First-principles data

Crystal, Symmetry, Method, Electron effective mass m* [m_e]
BaBe2Cl8Sn, R-3, r²SCAN+rVV10, 1.80